Within DFT (PBEsol), tetragonal tungsten disilicide (WSi2) (I4/mmm) (C11b-type structure, fully relaxed shear deformation in the (110)[1-11] system) (remark: not checked against measurements) is found to have an engineering shear strain at peak shear stress of 24.5 %.
cubic rhodium aluminide (RhAl) (Pm-3m) (pure shear stress on the (112) plane in the [-1-11] direction) was studied in DFT (PBEsol) (remark: not checked against measurements), where its engineering shear strain at peak shear stress equals 33.1 %.
Within r2SCAN meta-GGA, cubic cadmium telluride (CdTe) (F-43m) (pure shear stress on the (111) plane in the [1-10] direction) (remark: not checked against measurements) is found to have an engineering shear strain at peak shear stress of 38.5 %.
Within DFT (PBEsol), cubic rhodium (Rh) (Fm-3m) (pure shear stress on the (111) plane in the [1-10] direction) (remark: not checked against measurements) is found to have an engineering shear strain at peak shear stress of 15.3 %.
Within DFT (PBEsol), cubic silicon (Si) (Fd-3m) (pure shear stress on the (111) plane in the [-1-12] direction) (remark: not checked against measurements; in r2SCAN an instability sets in before the peak) is found to have an engineering shear strain at peak shear stress of 22.9 %.
hexagonal carbon (C) (P63/mmc) (graphite-type structure, (0001)[2-1-10] shear, all other stress components relaxed) was studied in optB88-vdW (remark: not checked against measurements; so low a stress is rough, and there may be a later peak), where its engineering shear strain at peak shear stress equals 8.8 %.
rhombohedral alumina (Al2O3) (R-3c) (α-Al2O3 structure type, shear plane (0001), shear direction [1-100], other σij = 0) was studied in DFT (PBEsol) (remark: not checked against measurements), where its engineering shear strain at peak shear stress equals 18.8 %.
hexagonal silicon carbide (SiC) (P63mc) (4H polytype, pure shear stress on the (11-20) plane in the [0001] direction) was studied in r2SCAN meta-GGA (remark: not checked against measurements; in r2SCAN an instability sets in before the peak), where its engineering shear strain at peak shear stress equals 36.5 %.
Au (Fm-3m) (in shear on (111) along [11-2], other stresses relaxed) was studied in RPBE (remark: not checked against measurements; so low a stress is rough, and there may be a later peak), where its engineering shear strain at peak shear stress equals 8.8 %.
cubic iridium (Ir) (Fm-3m) (pure shear stress on the (111) plane in the [1-10] direction) was studied in DFT (PBEsol) (remark: not checked against measurements; in r2SCAN an instability sets in before the peak), where its engineering shear strain at peak shear stress equals 14.9 %.
hexagonal zirconium diboride (ZrB2) (P6/mmm) (AlB2-type, (0001)[1-100] shear, other stress components relaxed) was studied in r2SCAN meta-GGA (remark: not checked against measurements; in r2SCAN an instability sets in before the peak), where its engineering shear strain at peak shear stress equals 28 %.
orthorhombic titanium disilicide (TiSi2) (Fddd) (C54 phase, b < a < c, (011)[0-11] shear, all other stress components relaxed) was studied in DFT (PBEsol) (remark: not checked against measurements), where its engineering shear strain at peak shear stress equals 23.4 %.
cubic tungsten (W) (Im-3m) (pure shear stress on the (001) plane in the [100] direction) was studied in r2SCAN meta-GGA (remark: not checked against measurements), where its engineering shear strain at peak shear stress equals 24.5 %.
Within DFT (PBEsol), hexagonal tantalum nitride (TaN) (P-6m2) (WC-type, (11-22)[11-2-3] shear, other stress components relaxed) (remark: not checked against measurements) is found to have an engineering shear strain at peak shear stress of 24.5 %.
cubic magnesium oxide (MgO) (Fm-3m) (pure shear stress on the (111) plane in the [11-2] direction) was studied in DFT (PBEsol) (remark: not checked against measurements; in r2SCAN an instability sets in before the peak), where its engineering shear strain at peak shear stress equals 42 %.
hexagonal aluminum nitride (AlN) (P63mc) (hexagonal wurtzite, shear plane (11-20), shear direction [0001], cell otherwise free to deform) was studied in DFT (PBEsol) (remark: not checked against measurements; in r2SCAN an instability sets in before the peak), where its engineering shear strain at peak shear stress equals 28 %.
Within RPBE, monoclinic hafnium oxide (HfO2) (P21/c) (baddeleyite structure, a < b < c, β = 100°, (110)[00-1] shear, all other stress components relaxed) (remark: not checked against measurements) is found to have an engineering shear strain at peak shear stress of 7.9 %.